Calculated properties

Formula	Space group	System	Functional	Remark	Result
near-interface O vacancy at Al2O3 on cation-terminated In0.5Ga0.5As(001)	-	1.0 Å into the amorphous Al2O3 from interface 1, the upper cation-terminated (001) face of In0.5Ga0.5As against Al2O3, total charge +2, reaction: H in the O vacancy + H on a nearby anion → the vacancy + H2	HISS + transition-state theory with a kT/h prefactor	one path at one site in one model; not checked against measurements	log10 of the zero-point-corrected forward rate per second (at 125 °C) 2.9; log10 of the zero-point-corrected forward rate per second (at 400 °C) 7.2; log10 of the zero-point-corrected reverse rate per second (at 125 °C) 8.3; log10 of the zero-point-corrected reverse rate per second (at 400 °C) 10.4
HCOOH* → HCOO* + H* on Mo(110) precovered with 4.5 N(CH3)2/nm²	-	surface cell area 1.12 nm²	harmonic transition-state theory on optB88-vdW//rev-vdW-DF2	the same calculation in rev-vdW-DF2 missed its lab check on clean surfaces' barriers; the barrier may be too high, as the path starts above the reactants' lowest state; the layer rearranges into a higher form than its reference, and a lower one may exist; any barrier to entering the layer is left out	log10 of the reaction probability per collision from the gas (300 °C, if the layer doesn't block it) 0.0
substitutional vanadium on an copper site in a-Cu50Ta50	-	average over sites	DFT (r2SCAN)	this method missed its lab check; a learned potential made the glass; only 1 site gave a value; sites were chosen for an easy hop of the host's atom	activation energy of the vacancy hop relative to Cu's own (barrier difference less binding) 0.01 eV
alpha-Al2O3	R-3c	nearest-neighbor N(O)–Cu(i) pair, charge +1, spin 1/2, about C1 symmetry, nucleus: O with 4 Al at 1.89 to 2.06 Å and 1 Cu at 2.03 Å, 2.03 Å from the atom with the most spin	hybrid DFT (HSE06)	-	net p spin on the atom (in its PAW sphere) 0.033 electrons
H3PO4-mediated Zr–O bond scission in the ZrO2 model cluster Zr(OH)3-OZr(OH)3 in water	-	1 further explicit water, etchant at 1 mol/L, an alternative to the lowest path found, a path on which the metal first binds the new group	ωB97M-V/C-PCM//B3LYP-D4	this method missed its lab check; the metal has fewer neighbors than in many solids, so may react far more easily than its film; the metal may hold too few waters; ωB97M-V's barriers on metals are below measured ones; forms with a further bridge, which can be much lower, were left out	Gibbs energy barrier at 25 °C (largest rise from the reactants or any minimum reached first) 91.5 kJ/mol
InGaZnO4 with an amorphous structure	-	O atom (bonded to 1 In, 1 Ga and 1 Zn; 2.68 Å from the defect) at an O vacancy with one H 2.4 Å away (charge -1; as H on metal; the missing O was bonded to 3 In and 1 Ga; the metals nearest to the vacant site are Ga at 1.4 Å, In at 1.9 Å, In at 2.1 Å, In at 2.5 Å and Ga at 3.4 Å)	LAK on r2SCAN geometries	such values missed their lab check; a learned potential made the glass; it may ionize in a larger cell; metals trap two of the electrons, and in HSE06 such forms are almost never as stable as charge +1; the sign means little, as η is near 1	quadrupole coupling C_Q of ¹⁷O 4.93 MHz
reaction Ru(EtCp)(dmpd)* → Ru(dmpd)* + (EtCp)* on Ru(0001) precovered with 1.3 dmpd per nm²	-	1.59 nm² cell, dmpd: 2,4-dimethylpentadienyl	harmonic transition-state theory on r2SCAN+rVV10//rev-vdW-DF2	the same calculation in rev-vdW-DF2 missed its lab check on clean surfaces' barriers; the path may rise further; a lower path may have been missed; only an estimate, as no saddle converged; may be too fast, as any rise to the separated fragments isn't counted	log10 of the forward rate constant in s⁻¹ (200 °C) -8.2; log10 of the forward rate constant in s⁻¹ (300 °C) -4.4; log10 of the forward rate constant in s⁻¹ (400 °C) -1.8; log10 of the reaction probability per collision from the gas (300 °C, if the layer doesn't block it) -9.0
bare β-Ga2O3(010)	-	ordered monolayer of the sulfonic acid C4H10O3S (R-SO3H → RSO3* + H*, R = butyl, H* on a surface anion), 2.91 molecules per nm², 2 per cell	rev-vdW-DF2	this kind of calculation missed its lab check	monolayer thickness (from the uncoated surface's top atom to the molecules', not counting H) 5.1 Å
clean Cu2O(111)	-	surface Cu atom (bonded to O; 0.9 Å below the adsorbate-free surface's top heavy atom; one of 4 alike) beside reacted GaMe3 (split into C2H6Ga (on O) and CH3O (with O from the slab, with no bond to the surface)), surface concentration Γ = 0.81 nm⁻²	PBEsol ΔSCF on r2SCAN+rVV10 geometries	its lab check passed, but had no case like this; another termination may be more stable; the surface is metastable, as it has a lower form; includes a rearrangement of the slab; other products may be lower; less sure for a transition metal in a compound	core-level Cu 2p3/2 binding-energy shift (relative to the substrate's own line) 0.03 eV
gaseous Hf(OiPr)4	-	name: tetraisopropoxohafnium	binary-encounter-Bethe (BEB) theory on G0W0 levels//ωB97X-D3(BJ)	not checked against measurements	peak total electron-impact ionization cross section 47.2 Å²; electron energy at the peak of the ionization cross section 77 eV
W	Im-3m	ordered alloy with Li on 1 of 16 W sites, neutral W15Li cell of symmetry Pm-3m, in tension along [100], other stresses relaxed	DFT (PBEsol)	-	true tensile stress (at 15% tensile strain) 26.3 GPa; true tensile stress (at 16.2% tensile strain) 25.8 GPa; true tensile stress (at 17.5% tensile strain) 24.6 GPa
antipolar orthorhombic (Pbca) Hf0.5Zr0.5O2 with Mg on 6.25% of the cation sites and compensating vacancies on 3.12% of the O sites	-	clamped to the polar phase's (111) plane at +2% biaxial strain, in its own lowest orientation, one quasi-random Hf15Zr15Mg2O62 cell	DFT (r2SCAN)	not checked against measurements	shortest edge of the pseudocubic cell 5.069 Å; middle edge of the pseudocubic cell 5.143 Å; longest edge of the pseudocubic cell 5.260 Å
hydroxylated monoclinic HfO2(-111), with 2.3 terminal OH and 2.3 bridging OH per nm², then modified (OH replaced by F: 3.1 per nm²)	-	recoil ejection of HfF2 from the surface, kick along the outward normal to the group HfF2 as a whole with ligands that it shared with its neighbours, which has 5 Hf-O and 1 F-Hf bonds to the surface and whose Hf lies 1.85 Å below the highest atom, 1.31 nm² cell at 0 K, one trajectory after a recoil of 17.37 eV	r2SCAN molecular dynamics	may be off, as the trajectory didn't conserve energy well	gain in potential energy (at 155.8 fs) 12.51 eV; gain in potential energy (at 205.3 fs) 13.03 eV; gain in potential energy (at 263.8 fs) 13.39 eV
TiSi	Pnma	Br bound to the Ti vacancy, nearest neighbours of Br: 4 Si, 4 Ti, off-lattice Si, with vacancy formation, Br from HBr → H2 release, extracted Ti to elemental Ti	r2SCAN+rVV10 on rescaled r2SCAN geometries	not checked against measurements	solution energy (without zero-point energy) 5.64 eV; solution energy (with zero-point energy from r2SCAN) 5.65 eV
luzonite Ga3AlAs4	P-43m	Ru on Ga's site, an ordered alloy	r2SCAN with HSE06 band edges	-	zero phonon line (electron capture at charge +1) 0.88 eV; relaxation energy (electron capture at charge +1) 0.16 eV; mean phonon energy (electron capture at charge +1) 23 meV; lower bound on the Huang Rhys factor (electron capture at charge +1) 7.2; classical barrier to nonradiative capture (electron capture at charge +1) 0.79 eV; emission width at 300 K (electron capture at charge +1) 0.22 eV
gaseous GaCl3(py)	-	name: trichloro(pyridine)gallium	binary-encounter-Bethe (BEB) theory on G0W0 levels//ωB97X-D3(BJ)	not checked against measurements	electron energy at the peak of the ionization cross section 74 eV
β-Si3N4	-	Ir(Si) center, charge -1, spin 1, about Cs symmetry, nucleus: Ir with 5 N at 1.94 to 2.51 Å, part of the defect and with the most spin	r2SCAN on HSE06 geometries	the ground state is unsure	net spin on the atom (in its Voronoi cell) 1.164 electrons
regular Ge-Ge bond with added NH near the interface of nitrided GeO2 on Ge(001)	-	depth in Ge = 1.1 Å, relative to interface 2	HISS	one site in one model; a metastable level in HSE06; a lower structure may be missing; a nearby site is lower; a lower state of another sort isn't counted; its rebonding leaves an atom further out short of a bond; the same calculation in HSE06 missed its lab check	transition level above valence band of Ge (+2/+1) 0.22 eV
O vacancy in the interfacial region between an amorphous Al2O3 film and the ZnO(11-20) substrate	-	site in the amorphous Al2O3 film, 5.3 Å off interface 1, CN = 3 (Al)	hybrid DFT (HSE06)	one site in one model; one charge is only metastable; not converged with the cell's size; this method missed its lab check	transition level above valence band of ZnO (+1/0) 2.66 eV; transition level below conduction band of ZnO (+1/0) -0.14 eV; transition level above valence band of amorphous Al2O3 (+1/0) 2.74 eV; transition level below conduction band of amorphous Al2O3 (+1/0) 2.70 eV
an adlayer of iPr-amd on Al-terminated NiAl(100)	-	1.49 nm² cell, iPr-amd: N,N'-diisopropylacetamidinate	rev-vdW-DF2	a forced packing, past saturation	work function (2.7 per nm²) 1.94 eV; mean Bader charge per adsorbate (2.7 per nm²) -1.14 e
wurtzite AlN	P63mc	Be on Al's site next to Ge on Al's site, in its lowest form at each charge	DFT (r2SCAN)	the pair may not be bound; not checked against measurements	lowest principal value of the elastic dipole (positive if it expands the crystal) (charge -2, Fermi level at the valence band top) 2.7 eV; middle principal value of the elastic dipole (positive if it expands the crystal) (charge -2, Fermi level at the valence band top) 9.9 eV; highest principal value of the elastic dipole (positive if it expands the crystal) (charge -2, Fermi level at the valence band top) 10.0 eV
CH3CH2CH2CH adsorbed on Al/Cu-terminated θ-CuAl2 (101) slab	-	-	rev-vdW-DF2	this method missed its lab check	formation energy (against CH4(g) and H2(g)) 2.86 eV
Ti(CH3)Cl3 + AlH(CH3)2 → TiH(CH3)Cl2 + Al(CH3)2Cl (gas-phase ligand exchange)	-	-	ωB97X-D3(BJ)	-	Ti-Cl distance (reacting bond in the first reactant) 2.17 Å; Ti-Cl Mayer bond order (reacting bond in the first reactant) 1.15; Hirshfeld charge on the Ti in the first reactant 0.45 e; Al-H distance (reacting bond in the second reactant) 1.59 Å; Al-H Mayer bond order (reacting bond in the second reactant) 0.94; Hirshfeld charge on the Al in the second reactant 0.55 e
ZnO	P63mc	Cd on Zn's site at the threading screw (c-type) dislocation, Burgers vector [0001], line along [0001], lowest core structure found, one defect per 10.4 Å of line	DFT (r2SCAN)	-	distance from Cd to its nearest atom (at the core, charge 0) 2.29 Å; Löwdin charge of Cd (at the core, charge 0) 1.44 e; distance of its best site from the core's centre (charge 0) 1.8 Å; excess Voronoi volume of its best site in the clean core (charge 0) 7.7 %
gaseous CoCp(CO)(SMe2)	-	name: carbonyl(cyclopentadienyl)(dimethyl sulfide)cobalt	G0W0@ωB97X-D3(BJ)//ωB97X-D3(BJ)	not checked against measurements; a ground state's spin is unsure	binding energy of occupied level 1 (counted from the highest, with levels of like energy grouped) 6.3 eV; binding energy of occupied level 2 (counted from the highest, with levels of like energy grouped) 6.6 eV; binding energy of occupied level 3 (counted from the highest, with levels of like energy grouped) 7.1 eV; binding energy of occupied level 4 (counted from the highest, with levels of like energy grouped) 8.5 eV; binding energy of occupied level 5 (counted from the highest, with levels of like energy grouped) 8.5 eV; binding energy of occupied level 6 (counted from the highest, with levels of like energy grouped) 9.0 eV
amorphous oxide of In and Ga in the atomic ratio 2:1	-	In atom (with a share of the trapped electrons; neighbours O at 2.14, 2.19, 2.30, 2.31 and 2.33 Å; nearest metal Ga at 2.73 Å; 1.95 Å from the defect) at an O vacancy holding one H (charge -1; as H on metal; the missing O was bonded to 2 In and 1 Ga; nearest metals Ga at 1.6 Å, In at 1.9 Å, In at 2.4 Å, In at 3.1 Å and Ga at 3.1 Å)	LAK ΔSCF on r2SCAN geometries	not checked against measurements; a learned potential made the glass; metals trap two of the electrons, and in HSE06 such forms are almost never as stable as charge +1; without the cell's charged background, about 0.2 eV higher per unit of positive charge	core-level In 3d binding-energy shift (relative to its element's mean in the defect-free film) -0.36 eV
amorphous Ga-Zn oxide (Ga:Zn = 5:1)	-	Ga atom (bonded to 4 O at 1.81 to 1.88 Å) (the highest in coupling of 3 such), defect-free, quenched sample 5	r2SCAN with semicore states	such values missed their lab check; a learned potential made the glass	quadrupole coupling C_Q of ⁷¹Ga 24.9 MHz
cubic InP	F-43m	nearest-neighbor C(P)–Si(In) pair, charge 0, C3v symmetry, local vibrational mode: the 2nd highest of 6 found about its light atoms, 2-fold degenerate	PBEsol at r2SCAN's lattice	further local modes may be missing	harmonic wavenumber (64-site cell, one k-point) 475 cm-1
LaCl3(10-10) slab	-	reaction La(C2H5)* + 2 Cl* → La vacancy + LaCl2(C2H5)(g) at a top La atom (originally bonded to 8 Cl), 1.96 nm² surface cell	r2SCAN+rVV10	not checked against measurements	desorption energy of the etch product 4.69 eV
ZrHfO4	Pc	nearest-neighbor Al(Zr)–La(Hf) pair, polar orthorhombic phase, Hf and Zr in alternate (001) planes, charge -1, spin 1/2, about C1 symmetry, nucleus: Hf with 7 O at 2.05 to 2.20 Å, 3.27 Å from the atom with the most spin	hybrid DFT (HSE06)	this charge is never the stable one; the isotropic part lacks core polarization	principal ¹⁷⁷Hf hyperfine value (smallest in size) -9.05 MHz; principal ¹⁷⁷Hf hyperfine value (middle in size) -9.23 MHz; principal ¹⁷⁷Hf hyperfine value (largest in size) -10.2 MHz
MoO2(NH2)Br + NH3 → MoO2(NH2)2 + HBr protolysis transition state in the gas phase	-	on the singlet surface	ωB97X-D3(BJ)	-	Mo-Br distance (breaking bond) 3.64 Å; Mo-Br Mayer bond order (breaking bond) 0.12; H-N distance (breaking bond) 1.44 Å; H-N Mayer bond order (breaking bond) 0.27; Mo-N distance (forming bond) 2.03 Å; Mo-N Mayer bond order (forming bond) 0.80
the reaction Ir(EtCp)(cod)* + O* → Ir(cyclo[CCH2CH2CHCHCH2CH2CH])(EtCp)* + OH* on Ir(100)	-	cod: 1,5-cyclooctadiene	r2SCAN+rVV10//rev-vdW-DF2	this method puts whole depositions too far uphill; an adsorbate's ring lies on the surface, and has nearly left its metal	reaction energy (each species adsorbed separately) -4.01 eV